Calculated properties

1. ZrCp(NMe2)3 adsorbed on fluorinated monoclinic HfO2(-111), with 18.3 F per nm², coverage 0.76 × 10¹⁴ cm⁻², molecular state: r2SCAN+rVV10 (remark: not checked against measurements; partly dissociated, with a bond stretched by over 18%; the surface is metastable, as it has a lower form; a bond of the surface opens) adsorption energy, defined as E(adsorbate/surface) − E(surface) − E(free adsorbate) -1.94 eV
2. MoOCl4 + SiH(CH3)3 → MoH(O)Cl3 + SiCl(CH3)3 (gas-phase ligand exchange): transition-state theory with Eckart tunneling on PW6B95-D3(BJ)//ωB97X-D3(BJ) (remark: not checked against measurements) log10 rate constant (cm3 molecule-1 s-1, 100 °C, high-P limit) -20.9, log10 rate constant (cm3 molecule-1 s-1, 200 °C, high-P limit) -19.6, log10 rate constant (cm3 molecule-1 s-1, 300 °C, high-P limit) -18.8, log10 rate constant (cm3 molecule-1 s-1, 400 °C, high-P limit) -18.1
3. In-Ga-Zn oxide (amorphous, 2:2:1 metal atomic ratio), O atom (bonded to 2 Ga and 1 Zn at 1.85 to 2.00 Å), pristine, quenched model 1: r2SCAN with semicore states (remark: such values missed their lab check; a learned potential made the glass) oxygen-17 quadrupolar coupling C_Q 5.15 MHz
4. polar orthorhombic (Pca21) ZrO2 with Al on 3.12% of the cation sites, Y on 3.12% of the cation sites and compensating vacancies on 1.56% of the O sites, stress-free, one quasi-random Zr30AlYO63 cell, single domain, axis 1 the long one and 3 along the polarization as counted from fluorite: r2SCAN+rVV10 (remark: not checked against measurements) C11 333 GPa, C22 376 GPa, C33 373 GPa, C23 126 GPa, C13 102 GPa, C12 133 GPa
5. Mo (110), bare, reaction MoO2Cl2 → MoO2Cl* + Cl* at a full inhibitor layer of trichloro(propyl)silane (bound by Si(nPr)Cl3 → SiC3H7* + 3 Cl*; 2.0 per nm²), less one molecule per cell,, in-plane cell area 1.54 nm², pressure of the gas 10 Pa: transition-state theory on optB88-vdW//r2SCAN+rVV10 (remark: not checked against measurements; an unconfirmed saddle; the inhibitors move aside, over an unknown barrier; the product can fall back, so it assumes a further step that takes 1 s; the reference layer relaxed to a lower form; with estimated vibrations) log10 of the net rate per site in s⁻¹ at 250 °C, ignoring competing reactions 2.8, log10 of the net rate per site in s⁻¹ at 400 °C, ignoring competing reactions 2.2, log10 of the net rate per site in s⁻¹ at 550 °C, ignoring competing reactions 1.8
6. In-Ga-Zn oxide (amorphous, 5:1:3 metal atomic ratio), O atom (neighbours Ga at 1.83 Å (which has 4 O), Zn at 1.95 Å (4 O), Zn at 2.03 Å (5 O), In at 2.19 Å (5 O); 3.55 Å from the defect) at interstitial H (charge -1; as H on metal; nearest metals Zn at 1.7 Å, In at 1.9 Å, In at 2.9 Å, Zn at 3.1 Å and In at 3.5 Å): HSE06 on r2SCAN geometries (remark: such values missed their lab check; a learned potential made the glass; usually not the lowest form at this charge; includes a lasting rearrangement of the glass) oxygen-17 quadrupolar coupling C_Q 2.41 MHz, quadrupole asymmetry parameter η 0.83
7. S-adsorbed Al(110) (θ = 17.8 S/nm², initially adsorbate-free surface), reaction S(g) → S(surface), 0.90 nm^2 surface supercell: rev-vdW-DF2//r2SCAN+rVV10 (remark: r2SCAN+rVV10 missed its lab check; a rebuilt layer, which a real surface needn't reach) integral reaction energy at this coverage, averaged from zero coverage -5.02 eV
8. gas-phase reaction Al(tBu)Cl2 → AlCl2 + tBu: ωB97M(2)//PBE0-D3(BJ) (remark: not checked against measurements) enthalpy of bond dissociation at 298 K 301.0 kJ mol⁻¹
9. the gas-phase dissociation GaMe(NH3) → Ga(NH3) + CH3: PBE0-D3(BJ)//ωB97X-D3(BJ) (remark: not checked against measurements) bond dissociation energy D_0 2.53 eV
10. In-Ga-Zn oxide (amorphous, 3:1:2 metal atomic ratio), In atom (with a share of the trapped electrons; neighbours O at 2.14, 2.15, 2.19, 2.25 and 2.41 Å; nearest metal In at 2.85 Å; 1.7 Å from the defect) at an O vacancy (charge 0; the missing O was bonded to 2 In, 1 Ga and 1 Zn; nearest metals In at 1.5 Å, In at 1.7 Å, Ga at 2.3 Å, Zn at 2.9 Å and Ga at 3.4 Å): HSE06 ΔSCF on r2SCAN geometries (remark: not checked against measurements; a learned potential made the glass; includes a lasting rearrangement of the glass) indium 3d core-level binding energy minus its mean value in the film without defects -0.35 eV
11. amorphous In-Ga-Zn oxide (In:Ga:Zn = 2:1:2), O atom (bonded to 2 In and 2 Zn; 3.11 Å from the defect) at an O vacancy (charge 0; the missing O was bonded to 2 In and 2 Zn; nearest metals Zn at 1.8 Å, In at 1.9 Å, Zn at 2.2 Å, In at 2.5 Å and In at 2.9 Å): LAK on r2SCAN geometries (remark: such values missed their lab check; a learned potential made the glass; it may ionize in a larger cell) oxygen-17 quadrupolar coupling C_Q -2.03 MHz
12. the gas-phase dissociation SiH3(OPh) → SiH3 + OPh: B2GP-PLYP-D3(BJ)//ωB97X-D3(BJ) (remark: not checked against measurements; spin-contaminated) bond dissociation energy D_0 4.11 eV
13. *CH3C(CH2)NH2 → *CH3C(CH2)NH + *H on the Ni/Si-terminated NiSi(111) facet: harmonic transition-state theory on rev-vdW-DF2 (remark: this method missed its lab check on barriers) log10 of the forward rate constant in s⁻¹ at 200 °C 2.2, log10 of the forward rate constant in s⁻¹ at 300 °C 4.2, log10 of the forward rate constant in s⁻¹ at 400 °C 5.5, log10 of the reverse rate constant in s⁻¹ at 300 °C, per site at unit coverages -0.5, log10 of the reactive sticking probability at 300 °C 0.0
14. gas-phase reaction WPhCl5 → WCl5 + Ph: r2SCAN-D4//PBE0-D3(BJ) (remark: not checked against measurements; spin-orbit coupling is treated only roughly) enthalpy of bond dissociation at 298 K 141.8 kJ mol⁻¹
15. SiHCH3 adsorbate on NiSi2(111), Si-terminated: RPBE//rev-vdW-DF2 (remark: the same calculation in rev-vdW-DF2 missed its lab check) reaction energy to form it from the gases CH4, SiH4 and H2 0.41 eV
16. Sc vacancy on the Sc/Si-terminated (010) surface of CrB-type ScSi, without reconstruction, thermodynamically most stable termination: RPBE + transition-state theory with r2SCAN vibrations (remark: the same calculation in r2SCAN missed its lab check on pure metals' adatoms) log10 of the surface-defect hopping diffusivity in cm²/s at 300 °C, parallel to [001] -26.0, base-10 logarithm of the surface mass-transport coefficient δD in cm³ s⁻¹ in the [001] direction at 100 °C, stoichiometric material -53.9, base-10 logarithm of the surface mass-transport coefficient δD in cm³ s⁻¹ in the [001] direction at 300 °C, stoichiometric material -38.2, base-10 logarithm of the surface mass-transport coefficient δD in cm³ s⁻¹ in the [001] direction at 400 °C, stoichiometric material -33.9
17. restructured pre-fluorinated wurtzite ZnO(10-10) carrying F, following adsorption of 4.5 HF nm⁻², removal of one surface atom as ZnF2(g), 1.34 nm^2 surface supercell: HSE06//r2SCAN+rVV10 (remark: not checked against measurements; a rebuilt layer, which a real surface needn't reach; an upper bound) energy of removal at the most favourable site found, using surface ligands where any are needed 1.90 eV
18. layered hexagonal Al0.75Sc0.25N doped with 16.7 cat% Ga, held flat, film constrained in plane to the (0001) net of the wurtzite phase, equibiaxial strain 0%, alloy modeled by one Al28Sc12Ga8N48 SQS: HSE06 on r2SCAN+rVV10 geometries (remark: not checked against measurements) highest occupied eigenvalue with the wurtzite film's set to zero (anion alignment) 1.36 eV, CBM relative to the wurtzite film's CBM (anion-aligned) -0.41 eV
19. InGaZnO4 (amorphous, low density, 4.75 g/cm³), O atom (bonded to 2 In and 1 Ga; 3.40 Å from the defect) at an O vacancy (charge +2; the missing O was bonded to 3 In and 1 Ga; nearest metals In at 2.0 Å, Ga at 2.2 Å, In at 2.4 Å, In at 2.8 Å and Zn at 3.5 Å): HSE06 on r2SCAN geometries (remark: such values missed their lab check; a learned potential made the glass) oxygen-17 quadrupolar coupling C_Q 3.99 MHz
20. amorphous SiO2 with 4.1 OH per nm², reaction O-[C6H15Si]* + HfCp(NMe2)3 → O-Hf(C5H5)(NMe2)2* + [C6H15Si]NMe2 (HfCp(NMe2)3 = (cyclopentadienyl)tris(dimethylamido)hafnium) at a full inhibitor layer of butyl(dimethylamino)dimethylsilane (bound by SiMe2(nBu)(NMe2) + H* → SiC6H15* + C2H7N; 2.1 per nm²), less one molecule per cell,, 1.45 nm² cell: r2SCAN+rVV10 (remark: not checked against measurements; one patch of a glass that a learned potential made; the separated products may be too high; the slab has a lower form) overall energy change of reaction from isolated reactants to isolated products -0.45 eV
21. Sb substituting for Si at the coincidence interface of tetragonal MoSi2(110) with Si-terminated 3C-SiC(111), solute at its lowest-energy site, one per 0.71 nm², with SiC strained -2% and -2.3% to fit a 4:9 surface-cell match at 0.1° rotation: r²SCAN (remark: an idealized interface, with no sites tried inside the SiC) solute-to-nearest-Si distance for the Sb solute 2.47 Å, solute-to-nearest-Mo distance for the Sb solute 2.66 Å, solute-to-nearest-C distance for the Sb solute 3.33 Å, Sb solute charge from Bader analysis -0.21 e, atomic magnetic moment of the Sb solute, Hirshfeld partitioning 0.00 μ_B, Voronoi volume of the Sb solute 15.9 Å^3
22. WSi2 (I4/mmm), free-standing 0.82 nm diameter [110] nanowire, 18 atoms per repeat, as W6Si12, 300 K, current along the wire, by projection on atomic spheres: r²SCAN (remark: partly reconstructed from the ideal cut) relative contribution of under-coordinated atoms to the ballistic conductance 99.0 %
23. gas-phase dissociation SnMe3Et → SnMe3 + C2H5: PBE0-D3(BJ)//ωB97X-D3(BJ) (remark: not checked against measurements) bond dissociation energy D_0 2.68 eV
24. reaction 3 Rh(C2H4)2Cp(g) + 8 SiH2I2(g) → Rh3Si4(s) + 3 CpH(g) + 4 SiI4(g) + 6 C2H4(g) + 13/2 H2(g): RPBE//rev-vdW-DF2 (remark: this method missed its lab check, putting depositions too far uphill) electronic contribution to the reaction energy -4.32 eV, Gibbs free energy of reaction at 200 °C and 1 bar partial pressure of each gas -9.39 eV, Gibbs free energy of reaction at 300 °C and 1 bar partial pressure of each gas -10.37 eV, Gibbs free energy of reaction at 400 °C and 1 bar partial pressure of each gas -11.35 eV